Ca substituting for Sn in pyrite-type SnO2 (Pa-3) (1 in 16) was studied in DFT (PBEsol), where its total magnetization of the cell equals 2 Bohr magnetons and its maximum local spin moment equals 0.156 Bohr magnetons.

Within r²SCAN+rVV10, a substitutional Ni impurity at the Al site (NiAl) in AlCd2LiSe4 (I-4, no. 82) (1 in 5) is found to have a total magnetization of the cell of 3 Bohr magnetons and a maximum local spin moment of 1.532 Bohr magnetons.

Within PBEsol+U, a substitutional Sb impurity at the Ti site (SbTi) in macedonite (lead titanate) (1 in 8) (remark: doubtful) is found to have a total magnetization of the cell of 0.002 Bohr magnetons and a maximum local spin moment of 0.001 Bohr magnetons.

A substitutional Ag impurity at the Cd site (AgCd) (site 3 of 3) in HfGa2Cd3O8 (P1, no. 1) (1 in 6) was studied in DFT (PBEsol) (remark: doubtful: it relaxed to a cell whose proportions differ from the given one's by over 8%), where its total magnetization of the cell equals 1 Bohr magnetons and its maximum local spin moment equals 0.303 Bohr magnetons.

A substitutional Te impurity at the Ir site (TeIr) in IrN2 (iridium pernitride) (P2_1/c, no. 14) (1 in 16) was studied in DFT (r2SCAN) (remark: doubtful), where its total magnetization of the cell equals 1 Bohr magnetons and its maximum local spin moment equals 0.221 Bohr magnetons.

A substitutional Hf impurity at the Ta site (HfTa) in wolframite-type scandium tantalate (1 in 4) was studied in r²SCAN+rVV10, where its total magnetization of the cell equals 1 Bohr magnetons and its maximum local spin moment equals 0.159 Bohr magnetons.

Al substituting for Mn in MnF2 (Pbcn) (1 in 8) was studied in DFT (r2SCAN) (remark: doubtful: the moment doesn't fit the electron count, so bands are partly filled on this k-mesh), where its total magnetization of the cell equals 4.966 Bohr magnetons and its maximum local spin moment equals 4.398 Bohr magnetons.

A neutral Fe antisite on the Ni site (FeNi) in NiPtFe3Mn3 (P4mm, no. 99) (32-atom cell) was studied in DFT (r2SCAN) (remark: doubtful: the cell may not be fully relaxed), where its total magnetization of the cell equals 85.36 Bohr magnetons and its maximum local spin moment equals 3.783 Bohr magnetons.